Calculations on Hf2CAs (space group P63/mmc) (+2% biaxial strain in the (0001) plane) with PBEsol+SOC yield a mean atomic volume of 15.8 A^3/atom. With PET-OMat-S (machine-learned potential), we obtain for Ti3Ni4Ge4 (space group Immm) a mean atomic volume of 14.0 A^3/atom.